Computed values

- Tl4TeSe3 [C2/c]: r2SCAN+rVV10 E_form -0.30 eV/atom
- orthorhombic NaMnVO4 [No. 62]: r2SCAN+U mass density 3.70 g/cm³, formation energy ΔE_cp relative to the most competing phases -14 meV/atom